DFT results

r2SCAN meta-GGA run on Si(100)-(2×1), with one NH2 and one H on each dimer, and every NH2 on the same side of the row, recoil ejection of SiH from the surface, SiH recoiling as a unit along the outward normal, bound to the surface by 3 Si–Si bonds, its Si initially 2.28 Å below the uppermost atom, 1.18 nm² supercell at 0 K (remark: Bader's method divides the host's own bonds unreliably) finished: net atomic charge from Bader analysis of the Si atom about to be kicked = 0.56 e, mean Bader charge on the bonded Si neighbors before the kick = 0.31 e